Formula	Space group	Case	Functional	Result
CoRu2	P-3m1	in the unit cell of Ru2Pt	DFT-PBEsol	orientation-averaged ρλ product 6.324 10⁻¹⁶ Ω m²; basal-plane ρλ 5.732 10⁻¹⁶ Ω m²; product of resistivity and electron mean free path along the c direction 7.969 10⁻¹⁶ Ω m²
NiCoRu2	P-6m2	-	DFT-PBEsol	orientation-averaged ρλ product 6.001 10⁻¹⁶ Ω m²; basal-plane ρλ 5.070 10⁻¹⁶ Ω m²; product of resistivity and electron mean free path along the c direction 9.486 10⁻¹⁶ Ω m²
Al3Cu2Co	P4/mmm	-	DFT-PBEsol	orientation-averaged ρλ product 11.27 10⁻¹⁶ Ω m²; basal-plane ρλ 11.56 10⁻¹⁶ Ω m²; product of resistivity and electron mean free path along the c direction 10.73 10⁻¹⁶ Ω m²
Pd3Fe	P4/mmm	in the unit cell of FeCo3	DFT-PBEsol	orientation-averaged ρλ product 4.663 10⁻¹⁶ Ω m²; basal-plane ρλ 4.152 10⁻¹⁶ Ω m²; product of resistivity and electron mean free path along the c direction 6.189 10⁻¹⁶ Ω m²
ordered Nb0.5Ta0.5W	P4mm	-	DFT-PBEsol	orientation-averaged ρλ product 7.018 10⁻¹⁶ Ω m²; basal-plane ρλ 6.704 10⁻¹⁶ Ω m²; product of resistivity and electron mean free path along the c direction 7.745 10⁻¹⁶ Ω m²; Hill-averaged Poisson ratio 0.321; polycrystalline longitudinal elastic wave velocity v_l 4.941 km s⁻¹; transverse wave speed c_T in a polycrystalline solid 2.540 km s⁻¹
L10 CuAu	P4/mmm	-	DFT-PBE	orientation-averaged ρλ product 8.603 10⁻¹⁶ Ω m²; basal-plane ρλ 8.362 10⁻¹⁶ Ω m²; product of resistivity and electron mean free path along the c direction 9.129 10⁻¹⁶ Ω m²; Hill-averaged Poisson ratio 0.383; polycrystalline longitudinal elastic wave velocity v_l 3.617 km s⁻¹; transverse wave speed c_T in a polycrystalline solid 1.575 km s⁻¹
PdNi	R-3m	in the unit cell of NiCu	DFT-PBEsol	orientation-averaged ρλ product 3.918 10⁻¹⁶ Ω m²; basal-plane ρλ 3.808 10⁻¹⁶ Ω m²; product of resistivity and electron mean free path along the c direction 4.159 10⁻¹⁶ Ω m²
CoNi2Fe2	I4/mmm	on the lattice of CoNi2Al2	DFT-PBE	orientation-averaged ρλ product 9.030 10⁻¹⁶ Ω m²; basal-plane ρλ 8.088 10⁻¹⁶ Ω m²; product of resistivity and electron mean free path along the c direction 11.77 10⁻¹⁶ Ω m²
AlNiRuTa	P4mm	-	DFT-PBEsol	orientation-averaged ρλ product 8.694 10⁻¹⁶ Ω m²; basal-plane ρλ 8.013 10⁻¹⁶ Ω m²; product of resistivity and electron mean free path along the c direction 10.47 10⁻¹⁶ Ω m²; Hill-averaged Poisson ratio 0.366; polycrystalline longitudinal elastic wave velocity v_l 5.119 km s⁻¹; transverse wave speed c_T in a polycrystalline solid 2.350 km s⁻¹
InCuGa2	P4/mmm	-	DFT-PBEsol	orientation-averaged ρλ product 5.972 10⁻¹⁶ Ω m²; basal-plane ρλ 6.122 10⁻¹⁶ Ω m²; product of resistivity and electron mean free path along the c direction 5.692 10⁻¹⁶ Ω m²; Hill-averaged Poisson ratio 0.474
IrAl2	I4/mcm	in the unit cell of Al2Cu	DFT-PBE	orientation-averaged ρλ product 8.282 10⁻¹⁶ Ω m²; basal-plane ρλ 7.845 10⁻¹⁶ Ω m²; product of resistivity and electron mean free path along the c direction 9.322 10⁻¹⁶ Ω m²
ordered Hf0.5Zr0.5Ge	P4/mmm	-	DFT-PBE	orientation-averaged ρλ product 37.35 10⁻¹⁶ Ω m²; basal-plane ρλ 37.90 10⁻¹⁶ Ω m²; product of resistivity and electron mean free path along the c direction 36.29 10⁻¹⁶ Ω m²; Hill-averaged Poisson ratio 0.314; polycrystalline longitudinal elastic wave velocity v_l 4.576 km s⁻¹; transverse wave speed c_T in a polycrystalline solid 2.381 km s⁻¹
Nb2CO	P3m1	-	DFT-PBE	orientation-averaged ρλ product 33.48 10⁻¹⁶ Ω m²; basal-plane ρλ 29.33 10⁻¹⁶ Ω m²; product of resistivity and electron mean free path along the c direction 46.72 10⁻¹⁶ Ω m²; Hill-averaged Poisson ratio 0.394; polycrystalline longitudinal elastic wave velocity v_l 6.225 km s⁻¹; transverse wave speed c_T in a polycrystalline solid 2.606 km s⁻¹
TiMoN	R3m	-	DFT-PBE	orientation-averaged ρλ product 11.51 10⁻¹⁶ Ω m²; basal-plane ρλ 11.61 10⁻¹⁶ Ω m²; product of resistivity and electron mean free path along the c direction 11.33 10⁻¹⁶ Ω m²; Hill-averaged Poisson ratio 0.381
FeCo3	P-3m1	-	DFT-PBE	orientation-averaged ρλ product 6.602 10⁻¹⁶ Ω m²; basal-plane ρλ 6.970 10⁻¹⁶ Ω m²; product of resistivity and electron mean free path along the c direction 5.971 10⁻¹⁶ Ω m²
Co2RhIr	P3m1	-	DFT-PBEsol	orientation-averaged ρλ product 6.310 10⁻¹⁶ Ω m²; basal-plane ρλ 5.946 10⁻¹⁶ Ω m²; product of resistivity and electron mean free path along the c direction 7.191 10⁻¹⁶ Ω m²